## amorphous Ge0.9Si0.1O1.22N0.52/GaN interface
r2SCAN results
remark: a learned potential made the glass
mass density of the insulator: 3.94 g/cm^3
high-frequency dielectric constant of the insulator: 3.21

## Be (10-10) (P63/mmc) on a TiSi (210) (Pnma) substrate
r²SCAN+rVV10 results
work of separation: 2.64 J/m²
shortest nearest-neighbour distance across the interface: 2.08 Å
contact potential difference Φ(Be) − Φ(TiSi): -0.0200 eV

## WSi2 (101) (I4/mmm)/MoTe2 (0001) (P63/mmc)
r²SCAN+rVV10 with HSE06 band edges results
remark: this method failed a lab check: a barrier's change between two metals on one substrate
electron injection barrier: 0.462 eV
hole injection barrier: 0.746 eV

## HfSSe on PdSe2
r²SCAN+rVV10 with HSE06 band edges results
E_c(HfSSe) - E_c(PdSe2): -1.04 eV

## TiAl3 (112) (I4/mmm) on a BeO (10-10) (P63mc) substrate
r²SCAN+rVV10 results
remark: this method failed a lab check: work of separation
work of separation: 0.736 J/m²

## β-Ga2O3–β-(In0.25Ga0.75)2O3 heterointerface, coherently strained to (−201)-oriented β-AlIn0.5Ga0.5O3
a dielectric-dependent hybrid with spin–orbit coupling results
E_c(β-(In0.25Ga0.75)2O3) - E_c(β-Ga2O3): -0.0680 eV
theoretical E_g(β-Ga2O3): 4.87 eV
theoretical E_g(β-(In0.25Ga0.75)2O3): 4.56 eV

## SiO2 (10-11) (P3221) on CsF (110) (Fm-3m), coincidence cell 2
r²SCAN+rVV10 with HSE06 band edges results
E_v(SiO2) - E_v(CsF): -1.15 eV
E_c(SiO2) - E_c(CsF): -0.636 eV

## Pm-3m TbZn(111) on P63/mmc MoSe2(0001)
r²SCAN+rVV10 results
remark: this method failed a lab check: work of separation
work of separation: 1.12 J/m²

## As (0001) (R-3m) on a CdTe (110) (F-43m) substrate
r²SCAN+rVV10 results
remark: this method failed a lab check: work of separation
work of separation: 0.230 J/m²

## I-42m V3S(110) on F-43m InSb(110)
r²SCAN+rVV10 results
remark: this method failed a lab check: work of separation
work of separation: 1.47 J/m²

## I4/mmm Gd2BiO2(101) on Pmc21 AlGaN2(100) [wurtzite (11-20)]
r²SCAN+rVV10 results
remark: this method failed a lab check: work of separation
work of separation: 1.79 J/m²

## Co2MnSn (100) (Fm-3m) on a Cu (111) (Fm-3m) substrate, coincidence cell 4
r²SCAN+rVV10 results
work of separation: 3.41 J/m²
shortest nearest-neighbour distance across the interface: 2.38 Å
contact potential difference Φ(Co2MnSn) − Φ(Cu): -0.666 eV